Computed values

[DFT-r2SCAN] Ba2AgIn2 [C2/m, No. 12], (010) surface, film thickness 5.2 Å: theoretical band gap = 0.00 eV
[AM05] copper chromium disulfide [R3m, No. 160]: net magnetic moment = 0.75 μB per atom
[DFT-HSE06] Mg8C8GeN15 [R3m], close pair: theoretical widest gap near the Fermi level = 1.732 eV, theoretical gap between filled and empty levels = 1.595 eV, net spin moment of the cell = 2 μB, largest spin moment on one atom = 0.548 μB
[MACE-MPA-0 (machine-learned potential)] CrAsSe [P2_13, No. 198] (remark: without LO-TO splitting): highest zone-center phonon frequency = 214 cm⁻¹
[DFT-r2SCAN] In2GaSbP2 [C2/m, No. 12]: volume = 21.7 Å³ per atom
[DFT-PBEsol] Ti2Co2Pd [P4/mbm], (101) surface, 5.3 Å film: density of states within about 0.2 eV of the Fermi level = 0.758 states/eV per atom
[DFT-r2SCAN] In3Ga3P4As2 [Pmm2], neutral P-on-In antisite (next to 2 As and 2 P), 24-atom cell, from the pure elements: formation energy = 2.42 eV
[DFT-r2SCAN] rhombohedral perovskite lanthanum gallate, vanadium atom occupying a lanthanum lattice site, substitution level 1/6: net spin moment of the cell = 2 μB, largest spin moment on one atom = 1.605 μB
[DFT-r2SCAN] Y2PdGa [Fm-3m], neutral Pd-on-Ga antisite, 32-atom cell: mean outward shift of the defect site's first shell of neighbours = -0.041 Å, largest shift of a host atom = 0.090 Å
[HISS] Ta4Nb5Rh [P4/mmm], (101) surface, 9.6 Å film: density of states within about 0.2 eV of the Fermi level = 0.634 states/eV per atom
[optB86b-vdW] Mg2ZnN2 [C2/m, No. 12], neutral copper interstitial, pure-element reservoirs, 40-atom supercell (remark: doubtful: it includes the strain energy of another functional's geometry): formation energy = 1.96 eV
[BLYP+D3] HgZn2Se2Te [P3m1, No. 156], (11-20) surface, film thickness 4.2 Å (remark: doubtful: it includes the strain energy of another functional's geometry): surface energy = 0.42 J/m²
[DFT-HSE06] MgCdSSe [Pmn21], (100) surface, 4.2 Å film: theoretical smallest direct gap = 3.778 eV
[optPBE-vdW] NbMo3C2N2 [P-6m2, No. 187], neutral vacancy on the molybdenum sublattice (next to 3 C and 3 N), periodic cell with 32 atoms: density of states within about 0.4 eV of the Fermi level = 0.388 states/eV per atom
[r²SCAN+SOC] WAl5 [P6_322, No. 182], lead atom occupying an aluminum lattice site (site 1 of 3), substitution level 1/40: density of states within about 0.4 eV of the Fermi level = 0.195 states/eV per atom
[DFT (LDA)] ScTiNi2 [P4/mmm, No. 123], (110) surface, film thickness 4.3 Å: theoretical band gap = 0.00 eV